Calculated properties

Formula & Space group & Theory & Width of the hyperbolic frequency range [eV] & Mean ε2 over 800–2500 nm (interband only, no Drude term) \\
\hline
Ca2Pd2Zn3 & C2/m & DFT (r2SCAN) & 0.00 & 40 \\